Simulation summary

RbCuH₂ [Fd3̄m, #227]; MACE-MPA-0 (machine-learned potential); shear modulus (Hill average) 20.71 GPa; Young's modulus (Hill average) 52.46 GPa; highest zone-centre vibration of the computed cell 1492 cm⁻¹; Poisson's ratio (Hill average) 0.267; longitudinal speed of sound in a polycrystal 4.014 km/s; transverse speed of sound in a polycrystal 2.264 km/s
BaSr₂Lu₄O₉ [R32, #155]; SevenNet-l3i5 (machine-learned potential); shear modulus (Hill average) 56.82 GPa; Young's modulus (Hill average) 146.1 GPa; elastic constant C11 203.8 GPa; elastic constant C12 81.90 GPa; elastic constant C13 53.74 GPa; elastic constant C33 234.5 GPa
Ag₂In₄BiSbTe₄ [C222, #21]; DFT-PBEsol; shear modulus (Hill average) 15.11 GPa; Young's modulus (Hill average) 40.51 GPa; highest zone-centre vibration of the computed cell 172.3 cm⁻¹; energy of mixing from AgIn2SbTe2 and AgIn2BiTe2 in the I-4m2 structure 0.681 meV/atom; Poisson's ratio (Hill average) 0.340; longitudinal speed of sound in a polycrystal 3.187 km/s
Ti2Ru3Ni2Al3 [P4mm]; PET-OMat-S (machine-learned potential); shear modulus (Hill average) 96.63 GPa; Young's modulus (Hill average) 245.9 GPa; elastic constant C11 308.4 GPa; elastic constant C12 121.8 GPa; elastic constant C13 108.5 GPa; elastic constant C33 325.9 GPa